First-principles data

- tetragonal La<sub>2</sub>IrO<sub>5</sub> [I4/m], (100) plane strained biaxially by -1.6%: r²SCAN lattice parameter c 5.608 Å, volumetric mass density 7.880 g cm⁻³, mean nearest-neighbour distance 2.093 Å, shortest Ir nearest-neighbour distance 1.922 Å, longest Ir–neighbour distance in the first coordination sphere 1.933 Å, ε<sub>zz</sub> (z normal to the (100) plane) 1.224 %
- orthorhombic Ni<sub>2</sub>CuIn<sub>5</sub> [Imm2], external pressure of 8 GPa: r²SCAN lattice parameter c 22.76 Å, volumetric mass density 8.785 g cm⁻³, mean nearest-neighbour distance 2.646 Å, shortest In nearest-neighbour distance 2.575 Å, longest In–neighbour distance in the first coordination sphere 3.143 Å, relative volume change -9.495 %